GaN (gallium nitride), Al_Ga-Mn_Ga associate by r²SCAN → association energy (Al_Ga× + Mn_Ga•• → (Al_Ga–Mn_Ga)••, positive means attraction) -0.05 eV, association energy (Al_Ga× + Mn_Ga• → (Al_Ga–Mn_Ga)•, positive means attraction) 0.03 eV, association energy (Al_Ga× + Mn_Ga× → (Al_Ga–Mn_Ga)×, positive means attraction) 0.04 eV, association energy (Al_Ga× + Mn_Ga′ → (Al_Ga–Mn_Ga)′, positive means attraction) 0.04 eV
SrLaO₂(O₂) (Cm, No. 8), (110)-oriented surface, top layer Sr, then O, from the bulk band edges by r²SCAN → CBM depth below vacuum 2.81 eV
LaₓY₁₋ₓIr₃B₂ (x = 0.467) (P6/mmm, No. 191), configurationally random alloy by r²SCAN → heat of formation -0.73 eV atom⁻¹
HfZrO4 (Pc), La on Zr's site next to Mg on Hf's site, an ordered alloy by HSE (remark: the host may rearrange around La_Zr–Mg_Hf(0); the host may rearrange around Mg_Hf(0)) → association energy (neutral defects, positive means attraction) 1.37 eV
CdZn₇Se₈(210) surface (F4̄3m, No. 216), top layer 2 Se (out of 3 Se), then 4 Zn, from the bulk band edges by HSE → CBM depth below vacuum 4.59 eV
NbBSe (R-3m) by r²SCAN+rVV10 → closest B–B contact distance 1.88 Å, nearest-neighbour Nb–B distance 2.43 Å, nearest-neighbour Nb–Se distance 2.59 Å
CuMnO₃F(011) surface (Imma, No. 74), top layer half a plane of F, then 2 O by r²SCAN → work function Φ 7.77 eV
Sr₃Ge₂N₂(100) surface (P2₁/m, No. 11), top layer Ge, then Sr by r²SCAN → displacement of surface germanium atoms away from the middle of the slab -0.07 Å
Cd3Te2Se (Cc), N on Te's site, site 4a at 0.38 0.25 0.64 by r²SCAN+rVV10 with HSE06 band edges → acceptor ionization energy (0/1-) 0.05 eV, charge-state transition level (0/1-) under the CBM 1.42 eV
AlN (aluminum nitride) (Fm3̄m, No. 225), (100)-oriented surface, top layer AlN, then AlN, from the bulk band edges by r²SCAN → CBM depth below vacuum -0.72 eV [measured: AlN (wurtzite, P63mc): electron affinity 1.9 eV (298 K)]
RbBe₂(BO₃)F₂ (RBBF) (R3̄c, No. 167), V_Rb×, Rb-rich by r²SCAN → unrelaxed defect formation energy 7.29 eV
V₄OF₁₁(010) surface (P1, No. 1), top layer 2 F, then V₂F₂, from the bulk band edges by r²SCAN+U → VBM depth below vacuum 7.28 eV